Computed values

Compound & Space group & System & Functional & Lattice thermal conductivity in its best direction at 600 K by the Boltzmann equation in HSE06 [W/(m K)] & Mean lattice thermal conductivity with one isotope of each element at 600 K by the Boltzmann equation in HSE06 [W/(m K)] & Share of the heat-carrying phonons' scattering that is by four-phonon collisions at 600 K by the Boltzmann equation in HSE06 [%] & Free path beyond which half of the heat is carried at 600 K by the Boltzmann equation in HSE06 [nm] & Lattice thermal conductivity along a at 600 K by the Boltzmann equation in HSE06 [W/(m K)] & Lattice thermal conductivity along b at 600 K by the Boltzmann equation in HSE06 [W/(m K)] \\
\hline
rhombohedral LaAlO$_{3}$ & R$\bar{3}$c, #167 & temperature: 600 & HSE & 5.65 & 4.98 & 18.0 & 1.6 & 4.64 & 4.64 \\